{"compound": "an intermediate of the gas-phase reaction Ru(C2H5)Cp(CO)2 + Si(NH2)4 → Ru(NH2)Cp(CO)2 + Si(NH2)3(CH2CH3)", "system": "singlet, with both the old and the new bonds, off the path; second reactant: a molecular model of an amino group; surface modeled: silicon nitride", "method": "ωB97X-D3(BJ)", "entropy difference ΔS vs. free reactants (298 K, 1 bar) [J/(mol K)]": -202.4, "length of the extra ruthenium-silicon bond connecting the two reaction partners [Å]": 2.75, "Mayer bond index of the additional Ru–Si bond joining the two reactants": 0.12, "length of the extra ruthenium-nitrogen bond connecting the two reaction partners [Å]": 2.15, "Mayer bond index of the additional Ru–N bond joining the two reactants": 0.46, "Σq_Hirshfeld (atoms of reactant 1) [e]": 0.00}
{"compound": "amorphous InGaZnO₄ bearing 6.9 OH groups per square nanometer", "system": "surface In atom (bonded to 5 O, and to O of the adsorbate; 1.2 Å below the adsorbate-free surface's top heavy atom) beside the adsorbed product of the step O-ZrCl3* + H2O → O-ZrCl2(OH)* + HCl (earlier: ZrCl4 binds at O-H and loses Cl as HCl), θ = 0.86 nm⁻²", "method": "r²SCAN ΔSCF on r²SCAN+rVV10 geometries", "remark": "its lab check passed, but had no case like this; one small patch, and a learned potential made the glass; the surface is metastable, as it has a lower form; the product may have lower forms", "binding energy offset of the indium 3d5/2 photoemission peak from the substrate's own peak [eV]": 0.20, "In 3d5/2 initial-state shift vs. the substrate line [eV]": -0.12, "relaxation contribution to the In 3d5/2 chemical shift with respect to the substrate peak [eV]": 0.32}